Simulation summary

crystal; space group; case; theory; result
Mn2Co3Ge; P-3m1; -; DFT (PBEsol); volume 11.2 Å^3/atom
Fe4CoGa5; P4/mmm; ε_biax = +1% in the (001) plane; DFT (PBEsol); "DOS within ~0.2 eV of EF 0.970 states/eV per atom; electron spin polarization in an energy window around EF -67.29 %; maximum site-projected spin moment 0.776 μB; E(ε) − E(0) 1.571 meV atom⁻¹; average in-plane stress (tensile positive) 2.374 GPa"
BiTe; P4/mmm; -; r²SCAN+D3(BJ); DOS within ~0.4 eV of EF 0.478 states/eV per atom
Co2NiPtAl4; Pmm2; -; DFT (PBEsol); net spin moment 0.14 μ_B/atom
Pb2MnTe4; R-3m; -; rev-vdW-DF2; net spin moment 0.49 μ_B/atom
Mo3Rh; Pm-3n; ε_biax = +0.75% in the (110) plane; MACE-MPA-0 (machine-learned potential); volume 15.5 Å^3/atom
BaGe5; P6/mmm; -; MACE-MPA-0 (machine-learned potential); formation energy per atom -0.16 eV/atom
EuNiSn3; I4mm; -1.6% biaxial strain in the (001) plane; DFT (PBEsol); net spin moment 1.37 μ_B/atom